First-principles data

Na2AgCl3 (P-3m1) by HSE06 hybrid DFT => computed band gap 4.38 eV